Calculated properties

With the study of adsorption in HSE06+D4 (starting from r2SCAN+rVV10's structures), we obtain for the (101) surface plane of tetragonal Al2HgS4 (P-42c) (slab: large) an adsorption energy of CO by HSE06+D4 of -0.85 eV.
With the study of adsorption in HSE06+D4 (starting from r2SCAN+rVV10's structures), we obtain for the (100) surface plane of tetragonal GaCuSiTe4 (I-4) (slab: large) an adsorption energy of CO by HSE06+D4 of -0.83 eV.